Q: What does PBEsol ΔSCF on r²SCAN+rVV10 geometries give for a C atom (in a molecule with no bond to the surface; bonded to 3 H and C; one of 6 alike) of intact adsorbed 2,2,6,6-tetramethyl-3,5-heptanedione (enol) on (101) face of alpha-cristobalite SiO2 carrying 4.9 hydroxyls per square nanometre as single silanols (coverage 0.61 per nm²) (remark: not checked against measurements)?
A: The core-level C 1s binding-energy shift (relative to C bonded to 3 H and C in gaseous Hthd, a mean over 6 such atoms) is -0.15 eV.